Simulation summary

tetragonal NbRhTaTi (P4mm, No. 99) by PET-OMat-S (machine-learned potential) → second-order elastic constant C44 69.06 GPa, Voigt-Reuss-Hill Poisson ratio ν_VRH 0.366, longitudinal sound speed in the polycrystalline material 4.853 km/s, transverse sound velocity vt of the polycrystalline aggregate 2.229 km/s, Debye temperature from elastic constants 292.4 K
trigonal AsAuHLa (P3m1, No. 156) by r2SCAN → second-order elastic constant C44 50.79 GPa, Voigt-Reuss-Hill Poisson ratio ν_VRH 0.270, longitudinal sound speed in the polycrystalline material 3.986 km/s, transverse sound velocity vt of the polycrystalline aggregate 2.238 km/s, Debye temperature from elastic constants 278.8 K
tetragonal NbTa₈ (I4/mmm, No. 139) by MACE-MPA-0 (machine-learned potential) → second-order elastic constant C44 31.86 GPa, Voigt-Reuss-Hill Poisson ratio ν_VRH 0.423, longitudinal sound speed in the polycrystalline material 3.918 km/s, transverse sound velocity vt of the polycrystalline aggregate 1.431 km/s, Debye temperature from elastic constants 183.6 K
trigonal Co₂NiSi₅V (P3m1, No. 156) by SevenNet-0 (machine-learned potential) → second-order elastic constant C44 10.70 GPa, Voigt-Reuss-Hill Poisson ratio ν_VRH 0.447, longitudinal sound speed in the polycrystalline material 6.481 km/s, transverse sound velocity vt of the polycrystalline aggregate 2.009 km/s, Debye temperature from elastic constants 288.9 K
tetragonal Ni₂RhRu (I-4m2, No. 119) by PET-OMat-S (machine-learned potential) → second-order elastic constant C44 142.6 GPa, Voigt-Reuss-Hill Poisson ratio ν_VRH 0.305, longitudinal sound speed in the polycrystalline material 5.962 km/s, transverse sound velocity vt of the polycrystalline aggregate 3.155 km/s, Debye temperature from elastic constants 454.2 K
ScHfCoZn (P4mm) by PET-OMat-S (machine-learned potential) → second-order elastic constant C44 44.99 GPa, Voigt-Reuss-Hill Poisson ratio ν_VRH 0.304, longitudinal sound speed in the polycrystalline material 4.322 km/s, transverse sound velocity vt of the polycrystalline aggregate 2.293 km/s, Debye temperature from elastic constants 296.5 K
RhCo4Ga5 (P4/mmm) by PET-OMat-S (machine-learned potential) → second-order elastic constant C44 89.61 GPa, Voigt-Reuss-Hill Poisson ratio ν_VRH 0.344, longitudinal sound speed in the polycrystalline material 5.209 km/s, transverse sound velocity vt of the polycrystalline aggregate 2.541 km/s, Debye temperature from elastic constants 367.2 K
hexagonal Al₂CaPt₃ (P6/mmm, No. 191) by SevenNet-0 (machine-learned potential) → second-order elastic constant C44 38.09 GPa, Voigt-Reuss-Hill Poisson ratio ν_VRH 0.365, longitudinal sound speed in the polycrystalline material 4.285 km/s, transverse sound velocity vt of the polycrystalline aggregate 1.973 km/s, Debye temperature from elastic constants 252.2 K
tetragonal Co₃Cr (I4/mmm, No. 139) by SevenNet-0 (machine-learned potential) → second-order elastic constant C44 95.56 GPa, Voigt-Reuss-Hill Poisson ratio ν_VRH 0.362, longitudinal sound speed in the polycrystalline material 5.280 km/s, transverse sound velocity vt of the polycrystalline aggregate 2.455 km/s, Debye temperature from elastic constants 373.3 K
La6RhTe2 (P-62m) by PET-OMat-S (machine-learned potential) → second-order elastic constant C44 27.98 GPa, Voigt-Reuss-Hill Poisson ratio ν_VRH 0.273
trigonal Bi₂CaZn₂ (P-3m1, No. 164) by SevenNet-l3i5 (machine-learned potential) → second-order elastic constant C44 6.67 GPa, Voigt-Reuss-Hill Poisson ratio ν_VRH 0.410, longitudinal sound speed in the polycrystalline material 2.461 km/s, transverse sound velocity vt of the polycrystalline aggregate 0.960 km/s, Debye temperature from elastic constants 106.2 K
hexagonal GaHf₆Sb₂ (P-62m, No. 189) by MACE-MPA-0 (machine-learned potential) → second-order elastic constant C44 78.09 GPa, Voigt-Reuss-Hill Poisson ratio ν_VRH 0.312, longitudinal sound speed in the polycrystalline material 3.967 km/s, transverse sound velocity vt of the polycrystalline aggregate 2.075 km/s, Debye temperature from elastic constants 250.6 K
tetragonal Pd₈Sn (I4/mmm, No. 139) by SevenNet-l3i5 (machine-learned potential) → second-order elastic constant C44 61.66 GPa, Voigt-Reuss-Hill Poisson ratio ν_VRH 0.376, longitudinal sound speed in the polycrystalline material 4.375 km/s, transverse sound velocity vt of the polycrystalline aggregate 1.948 km/s, Debye temperature from elastic constants 259.6 K
rhombohedral In₂P₂Sr (R-3m, No. 166) by PET-OMAD-S (machine-learned potential) → second-order elastic constant C44 38.19 GPa, Voigt-Reuss-Hill Poisson ratio ν_VRH 0.224, longitudinal sound speed in the polycrystalline material 4.571 km/s, transverse sound velocity vt of the polycrystalline aggregate 2.727 km/s, Debye temperature from elastic constants 304.4 K
rhombohedral AgCo₂Cu (R-3m, No. 166) by PET-OMat-S (machine-learned potential) → second-order elastic constant C44 43.18 GPa, Voigt-Reuss-Hill Poisson ratio ν_VRH 0.333, longitudinal sound speed in the polycrystalline material 4.822 km/s, transverse sound velocity vt of the polycrystalline aggregate 2.412 km/s, Debye temperature from elastic constants 342.8 K
hexagonal Al₃FeLa₃Si₂ (P-62m, No. 189) by PET-OMat-S (machine-learned potential) → second-order elastic constant C44 76.82 GPa, Voigt-Reuss-Hill Poisson ratio ν_VRH 0.212, longitudinal sound speed in the polycrystalline material 5.315 km/s, transverse sound velocity vt of the polycrystalline aggregate 3.213 km/s, Debye temperature from elastic constants 380.9 K
AgAlO2 (I-42d) by MACE-MPA-0 (machine-learned potential) → second-order elastic constant C44 25.67 GPa, Voigt-Reuss-Hill Poisson ratio ν_VRH 0.392, longitudinal sound speed in the polycrystalline material 4.951 km/s, transverse sound velocity vt of the polycrystalline aggregate 2.085 km/s, Debye temperature from elastic constants 297.1 K
trigonal Sn₇Ti₁₀ (P-31m, No. 162) by PET-OMAD-S (machine-learned potential) → second-order elastic constant C44 53.07 GPa, Voigt-Reuss-Hill Poisson ratio ν_VRH 0.267, longitudinal sound speed in the polycrystalline material 5.129 km/s, transverse sound velocity vt of the polycrystalline aggregate 2.892 km/s, Debye temperature from elastic constants 361.3 K
tetragonal Pd₈W (I4/mmm, No. 139) by SevenNet-0 (machine-learned potential) → second-order elastic constant C44 68.09 GPa, Voigt-Reuss-Hill Poisson ratio ν_VRH 0.376, longitudinal sound speed in the polycrystalline material 4.363 km/s, transverse sound velocity vt of the polycrystalline aggregate 1.946 km/s, Debye temperature from elastic constants 262.5 K
tetragonal La₂N₂Pd (I4/mmm, No. 139) by SevenNet-l3i5 (machine-learned potential) → second-order elastic constant C44 30.94 GPa, Voigt-Reuss-Hill Poisson ratio ν_VRH 0.326, longitudinal sound speed in the polycrystalline material 4.859 km/s, transverse sound velocity vt of the polycrystalline aggregate 2.470 km/s, Debye temperature from elastic constants 312.4 K
hexagonal SnTe₂Zn (P6₃mc, No. 186) by PET-OMAD-S+D3(BJ) (machine-learned potential) → second-order elastic constant C44 9.33 GPa, Voigt-Reuss-Hill Poisson ratio ν_VRH 0.304
tetragonal AuCu₂Mg (I4/mmm, No. 139) by PET-OMAD-S (machine-learned potential) → second-order elastic constant C44 70.61 GPa, Voigt-Reuss-Hill Poisson ratio ν_VRH 0.323
orthorhombic Se₂TeZn₃ (F222, No. 22) by Stillinger-Weber (force field) → second-order elastic constant C44 33.67 GPa, Voigt-Reuss-Hill Poisson ratio ν_VRH 0.316, longitudinal sound speed in the polycrystalline material 4.628 km/s, transverse sound velocity vt of the polycrystalline aggregate 2.401 km/s, Debye temperature from elastic constants 274.6 K
tetragonal Pt₇Si₂Zr (I4/mmm, No. 139) by MACE-MPA-0 (machine-learned potential) → second-order elastic constant C44 69.27 GPa, Voigt-Reuss-Hill Poisson ratio ν_VRH 0.347, longitudinal sound speed in the polycrystalline material 4.461 km/s, transverse sound velocity vt of the polycrystalline aggregate 2.159 km/s, Debye temperature from elastic constants 286.7 K
rhombohedral GaPt₃Sc₄ (R-3m, No. 166) by PET-OMat-S (machine-learned potential) → second-order elastic constant C44 21.95 GPa, Voigt-Reuss-Hill Poisson ratio ν_VRH 0.384, longitudinal sound speed in the polycrystalline material 4.110 km/s, transverse sound velocity vt of the polycrystalline aggregate 1.781 km/s, Debye temperature from elastic constants 227.2 K
tetragonal Ni₂Ta₃ (I4/mmm, No. 139) by SevenNet-0 (machine-learned potential) → second-order elastic constant C44 48.19 GPa, Voigt-Reuss-Hill Poisson ratio ν_VRH 0.413
KMnVF6 (P312) by SevenNet-0 (machine-learned potential) → second-order elastic constant C44 10.73 GPa, Voigt-Reuss-Hill Poisson ratio ν_VRH 0.327, longitudinal sound speed in the polycrystalline material 3.994 km/s, transverse sound velocity vt of the polycrystalline aggregate 2.027 km/s, Debye temperature from elastic constants 262.8 K
tetragonal Hf₆N₇Ti (I4/mmm, No. 139) by MACE-MPA-0 (machine-learned potential) → second-order elastic constant C44 110.4 GPa, Voigt-Reuss-Hill Poisson ratio ν_VRH 0.296
CdGa2GeN4 (I-42m) by r2SCAN → second-order elastic constant C44 131.2 GPa, Voigt-Reuss-Hill Poisson ratio ν_VRH 0.283, longitudinal sound speed in the polycrystalline material 6.837 km/s, transverse sound velocity vt of the polycrystalline aggregate 3.760 km/s, Debye temperature from elastic constants 541.0 K
tetragonal Al₃AuRu₂ (P4/mmm, No. 123) by SevenNet-0 (machine-learned potential) → second-order elastic constant C44 25.32 GPa, Voigt-Reuss-Hill Poisson ratio ν_VRH 0.379, longitudinal sound speed in the polycrystalline material 4.451 km/s, transverse sound velocity vt of the polycrystalline aggregate 1.966 km/s, Debye temperature from elastic constants 271.6 K
trigonal Co₂Fe₃Ni₅ (P3m1, No. 156) by EAM (force field) → second-order elastic constant C44 44.43 GPa, Voigt-Reuss-Hill Poisson ratio ν_VRH 0.337
RbSrSb (P4/nmm) by PET-OMat-S+D3(BJ) (machine-learned potential) → second-order elastic constant C44 5.17 GPa, Voigt-Reuss-Hill Poisson ratio ν_VRH 0.298, longitudinal sound speed in the polycrystalline material 2.712 km/s, transverse sound velocity vt of the polycrystalline aggregate 1.453 km/s, Debye temperature from elastic constants 136.6 K